MgCdZnO3 (P3m1), (11-20)-oriented surface, 9.4 Å film by HSE06@PBE -> ionization energy 6.40 eV
ordered GaSe0.5S0.5, neutral S antisite on the Se site (S_Se) in a sheet, 36-atom cell by DFT (LDA) (remark: doubtful) -> ionization energy 5.95 eV
InGaAs2 (P3m1), (11-20) surface, 10.3 Å film by BLYP -> ionization energy 4.68 eV
Pb4CdTe5 (I4/m), (110)-oriented surface, 7.1 Å film by DFT-PBEsol -> ionization energy 4.35 eV